Calculated properties

Q: What does B2GP-PLYP-D3(BJ)//ωB97X-D3(BJ) give for the gas-phase ion-pair formation e⁻ + SeMe(NiPr2) → Se(NiPr2)⁺ + CH3⁻ + e⁻ (remark: not checked against measurements)?
A: The thermochemical reaction threshold ΔE(0 K) is 9.27 eV.

Task: estimate the CCSD(T)//ωB97X-D3(BJ) result for the gas-phase dissociative ionization e⁻ + AsMe2(OSiMe3) → AsMe(OSiMe3)⁺ + CH3 + 2 e⁻ (remark: not checked against measurements).
Answer: thermochemical reaction threshold ΔE(0 K) 9.84 eV

Q: What does r2SCAN-D4//ωB97X-D3(BJ) give for the gas-phase dissociative ionization e⁻ + MnCp(CO)(SMe2) → MnCp(SMe2)⁺ + CO + 2 e⁻ (remark: not checked against measurements)?
A: The thermochemical reaction threshold ΔE(0 K) is 6.72 eV.

Task: estimate the ωB97M-V//ωB97X-D3(BJ) result for the gas-phase dissociative electron attachment e⁻ + PH2(hmds) → PH(hmds)⁻ + H (hmds: bis(trimethylsilyl)amido) (remark: not checked against measurements).
Answer: thermochemical reaction threshold ΔE(0 K) 2.01 eV

Task: estimate the r2SCAN-D4//ωB97X-D3(BJ) result for the gas-phase ion-pair formation e⁻ + YCl2(OtBu) → YCl2⁻ + OtBu⁺ (rearranged) + e⁻ (remark: not checked against measurements).
Answer: thermochemical reaction threshold ΔE(0 K) 9.73 eV

Q: What does PBE0-D3(BJ)//ωB97X-D3(BJ) give for the gas-phase dissociative electron attachment e⁻ + Sc(NHMe)3 → Sc(NHMe)2⁻ + NHMe (remark: not checked against measurements)?
A: The thermochemical reaction threshold ΔE(0 K) is 3.28 eV.

Task: estimate the CCSD(T)//ωB97X-D3(BJ) result for the gas-phase dissociative electron attachment e⁻ + ZrCl3(NMe2) → ZrCl3 + NMe2⁻ (remark: not checked against measurements).
Answer: thermochemical reaction threshold ΔE(0 K) 3.48 eV

Q: What does CCSD(T)//ωB97X-D3(BJ) give for the gas-phase dissociative ionization e⁻ + ZrCl3(OEt) → ZrCl3 + OEt⁺ (rearranged) + 2 e⁻ (remark: not checked against measurements)?
A: The thermochemical reaction threshold ΔE(0 K) is 11.46 eV.

Q: What does ωB97M-V//ωB97X-D3(BJ) give for the gas-phase dissociative electron attachment e⁻ + CoCp(NCMe) → CoCp⁻ + MeCN (NCMe: acetonitrile) (remark: not checked against measurements; a ground state's spin is unsure; a structure keeps a stray imaginary mode)?
A: The thermochemical reaction threshold ΔE(0 K) is 0.71 eV.

Q: What does B2GP-PLYP-D3(BJ)//ωB97X-D3(BJ) give for the gas-phase dissociative electron attachment e⁻ + Cu(nacnac)(N2) → Cu(N2) + nacnac⁻ (nacnac: N,N'-dimethyl-2,4-pentanediiminato) (remark: not checked against measurements; a ligand is only loosely held, with no true bond)?
A: The thermochemical reaction threshold ΔE(0 K) is 2.62 eV.

Q: What does CCSD(T)//ωB97X-D3(BJ) give for the gas-phase dissociative electron attachment e⁻ + AcOnBu → nBu⁻ + OAc (parent molecule: butyl acetate) (remark: not checked against measurements)?
A: The thermochemical reaction threshold ΔE(0 K) is 3.84 eV.

Task: estimate the r2SCAN-D4//ωB97X-D3(BJ) result for the gas-phase dissociative electron attachment e⁻ + SeH(NEt2) → SeH + NEt2⁻ (remark: not checked against measurements).
Answer: thermochemical reaction threshold ΔE(0 K) 1.19 eV

Task: estimate the CCSD(T)//ωB97X-D3(BJ) result for the gas-phase ion-pair formation e⁻ + Ta(NMe2)2 → Ta(NMe2)⁻ + NMe2⁺ (rearranged) + e⁻ (remark: not checked against measurements).
Answer: thermochemical reaction threshold ΔE(0 K) 9.49 eV

Task: estimate the CCSD(T)//ωB97X-D3(BJ) result for the gas-phase ion-pair formation e⁻ + FeCpH(CO) → FeH(CO)⁺ + Cp⁻ + e⁻ (remark: not checked against measurements; some of this molecule's thresholds have a large triples correction).
Answer: thermochemical reaction threshold ΔE(0 K) 9.51 eV

Task: estimate the CCSD(T)//ωB97X-D3(BJ) result for the gas-phase dissociative ionization e⁻ + CuCp(OH2) → Cu(OH2)⁺ + Cp + 2 e⁻ (remark: not checked against measurements).
Answer: thermochemical reaction threshold ΔE(0 K) 9.52 eV

Task: estimate the PBE0-D3(BJ)//ωB97X-D3(BJ) result for the gas-phase dissociative electron attachment e⁻ + BCl2(iPr-amd) → BCl2 + iPr-amd⁻ (iPr-amd: N,N'-diisopropylacetamidinato) (remark: not checked against measurements).
Answer: thermochemical reaction threshold ΔE(0 K) 3.54 eV

Task: estimate the PBE0-D3(BJ)//ωB97X-D3(BJ) result for the gas-phase dissociative ionization e⁻ + GeF(hmds) → Ge(hmds) + F⁺ + 2 e⁻ (hmds: bis(trimethylsilyl)amido) (remark: not checked against measurements).
Answer: thermochemical reaction threshold ΔE(0 K) 22.82 eV

Task: estimate the r2SCAN-D4//ωB97X-D3(BJ) result for the gas-phase dissociative ionization e⁻ + Hf(allyl)(NMe2)3 → Hf(NMe2)3 + allyl⁺ + 2 e⁻ (remark: not checked against measurements).
Answer: thermochemical reaction threshold ΔE(0 K) 11.06 eV

Q: What does PBE0-D3(BJ)//ωB97X-D3(BJ) give for the gas-phase dissociative ionization e⁻ + Zr(NMe2)(OH) → Zr(OH) + NMe2⁺ (rearranged) + 2 e⁻ (remark: not checked against measurements; a ground state's spin is unsure)?
A: The thermochemical reaction threshold ΔE(0 K) is 9.69 eV.

Q: What does CCSD(T)//ωB97X-D3(BJ) give for the gas-phase dissociative ionization e⁻ + V(iPr)Cl3 → V(iPr)Cl2 + Cl⁺ + 2 e⁻ (remark: not checked against measurements; some of this molecule's thresholds have a large triples correction)?
A: The thermochemical reaction threshold ΔE(0 K) is 16.46 eV.

Task: estimate the B2GP-PLYP-D3(BJ)//ωB97X-D3(BJ) result for the gas-phase dissociative ionization e⁻ + ScCl3(NMe3) → ScCl3 + NMe3⁺ + 2 e⁻ (remark: not checked against measurements).
Answer: thermochemical reaction threshold ΔE(0 K) 9.68 eV

Q: What does CCSD(T)//ωB97X-D3(BJ) give for the gas-phase dissociative electron attachment e⁻ + SnMe3(GeH3) → SnMe2(GeH3)⁻ + CH3 (remark: not checked against measurements)?
A: The thermochemical reaction threshold ΔE(0 K) is 0.87 eV.

Q: What does ωB97M-V//ωB97X-D3(BJ) give for the gas-phase dissociative ionization e⁻ + Cr(C6H6)(CO)2 → Cr(C6H6)(CO) + CO⁺ + 2 e⁻ (remark: not checked against measurements; a ground state's spin is unsure)?
A: The thermochemical reaction threshold ΔE(0 K) is 15.51 eV.

Q: What does ωB97M-V//ωB97X-D3(BJ) give for the AsCl2 + rearranged NiPr2⁺ + 2e⁻ channel in the electron ionization of gas-phase AsCl2(NiPr2) (remark: not checked against measurements)?
A: The thermochemical reaction threshold ΔE(0 K) is 7.13 eV.

Task: estimate the B2GP-PLYP-D3(BJ)//ωB97X-D3(BJ) result for the gas-phase dissociative electron attachment e⁻ + RhCp(CO)(thf) → Rh(CO)(thf) + Cp⁻ (thf: tetrahydrofuran) (remark: not checked against measurements).
Answer: thermochemical reaction threshold ΔE(0 K) 1.24 eV

Q: What does PBE0-D3(BJ)//ωB97X-D3(BJ) give for the gas-phase dissociative ionization e⁻ + Mg(EtCp)(NH2) → Mg(NH2) + EtCp⁺ + 2 e⁻ (remark: not checked against measurements; a ground state's spin is unsure)?
A: The thermochemical reaction threshold ΔE(0 K) is 11.18 eV.

Q: What does r2SCAN-D4//ωB97X-D3(BJ) give for the gas-phase dissociative electron attachment e⁻ + CoCp(CO)(thf) → Co(CO)(thf) + Cp⁻ (thf: tetrahydrofuran) (remark: not checked against measurements; a ground state's spin is unsure)?
A: The thermochemical reaction threshold ΔE(0 K) is 1.20 eV.

Task: estimate the CCSD(T)//ωB97X-D3(BJ) result for the gas-phase dissociative ionization e⁻ + BMe2(tBu) → BMe(tBu)⁺ + CH3 + 2 e⁻ (remark: not checked against measurements).
Answer: thermochemical reaction threshold ΔE(0 K) 10.23 eV

Task: estimate the r2SCAN-D4//ωB97X-D3(BJ) result for the MoCl5 + rearranged NiPr2⁺ + 2e⁻ channel in the electron ionization of gas-phase MoCl5(NiPr2) (remark: not checked against measurements).
Answer: thermochemical reaction threshold ΔE(0 K) 5.80 eV

Q: What does PBE0-D3(BJ)//ωB97X-D3(BJ) give for electron-impact dissociative ionization of gaseous TaCl4(Me-amd) to neutral TaCl4 and a rearranged Me-amd⁺ cation, with 2 electrons leaving (Me-amd: N,N'-dimethylacetamidinato) (remark: not checked against measurements)?
A: The thermochemical reaction threshold ΔE(0 K) is 12.19 eV.

Task: estimate the r2SCAN-D4//ωB97X-D3(BJ) result for the gas-phase dissociative electron attachment e⁻ + MnCp(CO)(PH3) → MnCp(CO)⁻ + PH3 (remark: not checked against measurements; a ground state's spin is unsure).
Answer: thermochemical reaction threshold ΔE(0 K) 0.17 eV

Q: What does ωB97M-V//ωB97X-D3(BJ) give for the gas-phase dissociative ionization e⁻ + TaCl4(NiPr2) → TaCl3(NiPr2) + Cl⁺ + 2 e⁻ (remark: not checked against measurements)?
A: The thermochemical reaction threshold ΔE(0 K) is 16.57 eV.